Computed values

When the thermal ALD cycle Ru₃(CO)₁₂ → purge → Al(C₂H₅)₃ → purge for RuAl on the Al-terminated (100) surface of RuAl (doses: 10 Pa for 2 s then 100 Pa for 10 s, with 5 s purges) is calculated with a mean-field microkinetic model on rev-vdW-DF2 (worse than guessing on published processes) (remark: this model missed its lab check; growth from the precursor alone may be false; the model has no sink for the precursor's carbon, so any that stays limits growth; unlimited, CVD-like growth from an endless supply of gas, off the film's composition, with solid C favoured; the co-reactant alone keeps depositing its own metal), the net growth per cycle of aluminum at a deposition temperature of 400 °C is 12000 atoms/nm² and the net growth per cycle of ruthenium at a deposition temperature of 400 °C is 0.16 atoms/nm². We ran a mean-field microkinetic model on r²SCAN+rVV10//rev-vdW-DF2 (worse than guessing on published processes) on thermal ALD of RhAl on Al/Rh-terminated RhAl(110) from Rh(C2H4)2Cp, then Al(CH3CH(CH2)CH3)3 (doses: 10 Pa for 2 s then 100 Pa for 10 s, with 5 s purges) (remark: this model missed its lab check; the model has no sink for the precursor's carbon, so any that stays limits growth; no growth of RhAl, with solid C favoured; that may be false, as this functional puts deposition too far uphill; not yet steady) and found that its net growth per cycle of aluminum at a deposition temperature of 100 °C is 0.00 atoms/nm², its net growth per cycle of rhodium at a deposition temperature of 100 °C is 0.00 atoms/nm², its net growth per cycle of aluminum at a deposition temperature of 200 °C is 0.0090 atoms/nm² and its net growth per cycle of rhodium at a deposition temperature of 200 °C is 0.0076 atoms/nm². We ran a mean-field microkinetic model on optB88-vdW//rev-vdW-DF2 (worse than guessing on published processes) on thermal atomic layer deposition of Al₃Sc on the Al/Sc-terminated Al₃Sc(111) surface using Sc(Me-amd)3 followed by Al(CH₃)₃ (doses: 10 Pa for 2 s then 100 Pa for 10 s, with 5 s purges, Me-amd: N,N'-dimethylacetamidinate) (remark: this model missed its lab check; the precursor already loosens a ligand as it lands; the model has no sink for the precursor's carbon, so any that stays limits growth; no growth of Al3Sc, with solid ScN favoured; that may be false, as this functional puts deposition too far uphill) and found that its net growth per cycle of aluminum at a deposition temperature of 200 °C is 0.00 atoms/nm² and its net growth per cycle of scandium at a deposition temperature of 200 °C is 0.00 atoms/nm². We ran a mean-field microkinetic model on rev-vdW-DF2 (worse than guessing on published processes) on a TiF₄/purge/Al(C₂H₅)₃/purge thermal ALD cycle for TiAl on γ-TiAl(110) (Al-terminated) (doses: 10 Pa for 2 s then 100 Pa for 10 s, with 5 s purges) (remark: this model missed its lab check; saturation is unsure, as dense layers rebuild the surface; self-limited growth, off the film's composition, with solid TiC favoured) and found that its net growth per cycle of aluminum at a deposition temperature of 200 °C is 0.42 atoms/nm² and its net growth per cycle of titanium at a deposition temperature of 200 °C is 0.89 atoms/nm². When thermal ALD of NiAl on Al/Ni-terminated NiAl(110) from Ni(EtCp)2, then AlCl3, then H2 (doses: 10 Pa for 2 s then 100 Pa for 10 s then 100 Pa for 10 s, with 5 s purges) is calculated with a mean-field microkinetic model on optB88-vdW//rev-vdW-DF2 (worse than guessing on published processes) (remark: this model missed its lab check; growth from the precursor alone may be false; the model has no sink for the precursor's carbon, so any that stays limits growth; unlimited, CVD-like growth from an endless supply of gas, off the film's composition, with solid C favoured), the net growth per cycle of aluminum at a deposition temperature of 300 °C is 1.1 atoms/nm² and the net growth per cycle of nickel at a deposition temperature of 300 °C is 3.2 atoms/nm². We ran a mean-field microkinetic model on RPBE//rev-vdW-DF2 (worse than guessing on published processes) on thermal ALD of CoAl on Al/Co-terminated CoAl(110) from Co(CO)3(NO), then Al(CH3)3 (doses: 10 Pa for 2 s then 100 Pa for 10 s, with 5 s purges) (remark: this model missed its lab check; growth from the precursor alone may be false; the model has no sink for the precursor's carbon, so any that stays limits growth; saturation is unsure, as dense layers rebuild the surface; self-limited growth, off the film's composition, with solid C favoured; growth that counts as self-limited may still rise with the dose) and found that its net growth per cycle of aluminum at a deposition temperature of 300 °C is 0.47 atoms/nm² and its net growth per cycle of cobalt at a deposition temperature of 300 °C is 1.1 atoms/nm². When thermal Al₃Ti ALD with the TiI₄–Al(N(CH₃)₂)3–H₂ pulse sequence on the Al-terminated Al₃Ti(110) starting surface (doses: 10 Pa for 2 s then 100 Pa for 10 s then 100 Pa for 10 s, with 5 s purges) is calculated with a mean-field microkinetic model on RPBE//rev-vdW-DF2 (worse than guessing on published processes) (remark: this model missed its lab check; saturation is unsure, as dense layers rebuild the surface; etching; that may be false, as this functional puts deposition too far uphill; the amount may depend on the film's assumed reach), the net growth per cycle of aluminum at a deposition temperature of 200 °C is -4.6 atoms/nm², the net growth per cycle of titanium at a deposition temperature of 200 °C is -1.5 atoms/nm², the net growth per cycle of aluminum at a deposition temperature of 300 °C is -11 atoms/nm², the net growth per cycle of titanium at a deposition temperature of 300 °C is -3.8 atoms/nm², the net growth per cycle of aluminum at a deposition temperature of 400 °C is -11 atoms/nm² and the net growth per cycle of titanium at a deposition temperature of 400 °C is -3.7 atoms/nm². When thermal ALD of CuAl2 on Al-terminated θ-CuAl2(001) from Cu(hfac)(vtms), then Al(CH3)3 (doses: 10 Pa for 2 s then 100 Pa for 10 s, with 5 s purges, hfac: hexafluoroacetylacetonate, vtms: vinyltrimethylsilane, SiC5H12) is calculated with a mean-field microkinetic model on rev-vdW-DF2 (worse than guessing on published processes) (remark: this model missed its lab check; the model has no sink for the precursor's carbon, so any that stays limits growth; saturation is unsure, as dense layers rebuild the surface; no growth of CuAl2, with solid C favoured; that may be false, as this functional puts deposition too far uphill; not yet steady), the net growth per cycle of aluminum at a deposition temperature of 300 °C is 0.040 atoms/nm² and the net growth per cycle of copper at a deposition temperature of 300 °C is 0.00 atoms/nm². When Al₃Ta growth on the Al-terminated Al₃Ta(110) surface by thermal ALD with sequential pulses of Ta(N(CH₃)₂)5 and then AlH(CH₃)₂ (doses: 10 Pa for 2 s then 100 Pa for 10 s, with 5 s purges) is calculated with a mean-field microkinetic model on rev-vdW-DF2 (worse than guessing on published processes) (remark: this model missed its lab check; the model has no sink for the precursor's carbon, so any that stays limits growth; the cycles deposit an excess of the co-reactant's metal; the co-reactant alone keeps depositing its own metal), the net growth per cycle of aluminum at a deposition temperature of 300 °C is 410 atoms/nm², the net growth per cycle of tantalum at a deposition temperature of 300 °C is 0.011 atoms/nm², the net growth per cycle of aluminum at a deposition temperature of 400 °C is 21000 atoms/nm² and the net growth per cycle of tantalum at a deposition temperature of 400 °C is 0.014 atoms/nm². When the thermal ALD process for IrAl with IrCl(CO)₃ as the first precursor and Al(C₂H₅)₃ as the second reactant on Al- and Ir-co-terminated IrAl(110) (doses: 10 Pa for 2 s then 100 Pa for 10 s, with 5 s purges) is calculated with a mean-field microkinetic model on rev-vdW-DF2 (worse than guessing on published processes) (remark: this model missed its lab check; growth from the precursor alone may be false; the model has no sink for the precursor's carbon, so any that stays limits growth; saturation is unsure, as dense layers rebuild the surface; self-limited growth, off the film's composition, with solid C favoured; the amount may depend on the film's assumed reach), the net growth per cycle of aluminum at a deposition temperature of 200 °C is 13 atoms/nm², the net growth per cycle of iridium at a deposition temperature of 200 °C is 30 atoms/nm², the net growth per cycle of aluminum at a deposition temperature of 300 °C is 7.3 atoms/nm² and the net growth per cycle of iridium at a deposition temperature of 300 °C is 20 atoms/nm².